DFT results

## Si3GeSn2 (Imm2, #44), (001)-plane biaxial strain: +2%
GGA-PBE results
computed band-gap energy: 0.0 eV

## VZrHf2 (Imm2, #44), (001)-plane biaxial strain: +0.5%
GGA-PBE results
distance from hafnium to the furthest atom in its first coordination sphere: 3.526 Å
strain along the (001) plane normal: -0.644 %